Simulation summary

We ran PBEsol on HSE06 geometries on O on C's site next to a vacancy of Si in 4H-SiC (P63mc) (4H polytype, charge 0, spin 1, on the hexagonal site of C and the quasi-cubic site of Si, about Cs symmetry, nucleus: C with 4 Si at 1.88 to 1.90 Å, 2.95 Å from the atom with the most spin, mean of 2 alike) and found that its isotropic HFCC for ¹³C is 6.69 MHz, its axial component b of the carbon-13 hyperfine tensor (A∥ = a + 2b) is 1.93 MHz and its Voronoi atomic spin population ρ is 0.037 electrons.